1. Bi3InSe6 in P21/m: r²SCAN+rVV10 Bi 6s orbital occupancy per atom 1.9, bismuth 6s band centre (filled states only, valence band top at zero) -10.38 eV, Bi 6p orbital occupancy per atom 2.3, In 5s orbital occupancy per atom 1.0, indium 5s band centre (filled states only, valence band top at zero) -6.15 eV, In 5p orbital occupancy per atom 1.6
2. C$_{10}$H$_7$BrClNO in P-1, No. 2: r²SCAN+rVV10 C 2p orbital occupancy per atom 2.7, carbon 2p band centre (filled states only, valence band top at zero) -5.24 eV, H 1s orbital occupancy per atom 0.7, hydrogen 1s band centre (filled states only, valence band top at zero) -6.14 eV, O 2p orbital occupancy per atom 4.3, oxygen 2p band centre (filled states only, valence band top at zero) -6.09 eV
3. Cs$_3$Sb$_2$ in C2/c, No. 15: r²SCAN+rVV10 Cs 5p orbital occupancy per atom 6.0, cesium 5p band centre (filled states only, Fermi level at zero) -9.85 eV, Sb 5s orbital occupancy per atom 1.8, antimony 5s band centre (filled states only, Fermi level at zero) -8.38 eV, Sb 5p orbital occupancy per atom 4.1, antimony 5p band centre (filled states only, Fermi level at zero) -1.47 eV
4. Na$_6$Co(SO$_4$)$_4$·4H$_2$O in P-1, No. 2: r²SCAN+U Co 3d orbital occupancy per atom 7.2, cobalt 3d band centre (filled states only, valence band top at zero) -1.91 eV, H 1s orbital occupancy per atom 0.4, hydrogen 1s band centre (filled states only, valence band top at zero) -7.38 eV, S 3p orbital occupancy per atom 1.2, sulfur 3p band centre (filled states only, valence band top at zero) -6.10 eV
5. ErRhGa in Pnma, No. 62: r2SCAN Ga 4p orbital occupancy per atom 2.1, gallium 4p band centre (filled states only, Fermi level at zero) -2.87 eV
6. NaSrZn2F8 in I-4: r2SCAN Zn 3d orbital occupancy per atom 9.8, zinc 3d band centre (filled states only, Fermi level at zero) -3.52 eV, F 2p orbital occupancy per atom 5.7, fluorine 2p band centre (filled states only, Fermi level at zero) -1.67 eV
7. Cr$_4$Rh$_2$Ir$_3$ in C2/m, No. 12: r2SCAN Cr 3d orbital occupancy per atom 4.9, chromium 3d band centre (filled states only, Fermi level at zero) -2.05 eV, Rh 4d orbital occupancy per atom 8.2, rhodium 4d band centre (filled states only, Fermi level at zero) -3.02 eV, Ir 5d orbital occupancy per atom 7.9, iridium 5d band centre (filled states only, Fermi level at zero) -3.35 eV
8. RbKSnSe$_2$S in P-1, No. 2: r²SCAN+rVV10 Rb 4p orbital occupancy per atom 6.0, rubidium 4p band centre (filled states only, valence band top at zero) -10.13 eV, K 3p orbital occupancy per atom 6.0, potassium 3p band centre (filled states only, valence band top at zero) -12.90 eV, Sn 5s orbital occupancy per atom 1.2, tin 5s band centre (filled states only, valence band top at zero) -7.64 eV
9. Rh$_4$PtZn$_2$Sn in P4/mmm, No. 123: r2SCAN Sn 5s orbital occupancy per atom 1.3, tin 5s band centre (filled states only, Fermi level at zero) -8.74 eV, Sn 5p orbital occupancy per atom 2.8, tin 5p band centre (filled states only, Fermi level at zero) -4.50 eV
10. YCo2Sn2 in P21/m: r2SCAN Y 4d orbital occupancy per atom 2.1, yttrium 4d band centre (filled states only, Fermi level at zero) -2.36 eV, Co 3d orbital occupancy per atom 8.0, cobalt 3d band centre (filled states only, Fermi level at zero) -1.76 eV, Sn 5s orbital occupancy per atom 1.4, tin 5s band centre (filled states only, Fermi level at zero) -8.00 eV
11. SrMgCuZn$_2$ in Imm2, No. 44: r2SCAN Cu 3d orbital occupancy per atom 9.9, copper 3d band centre (filled states only, Fermi level at zero) -3.03 eV, Zn 3d orbital occupancy per atom 10, zinc 3d band centre (filled states only, Fermi level at zero) -7.34 eV
12. Li$_3$NdBi$_2$ in P-3m1, No. 164: r2SCAN Nd 5d orbital occupancy per atom 2.0, Bi 6s orbital occupancy per atom 1.7, bismuth 6s band centre (filled states only, Fermi level at zero) -10.97 eV, Bi 6p orbital occupancy per atom 4.3, bismuth 6p band centre (filled states only, Fermi level at zero) -2.45 eV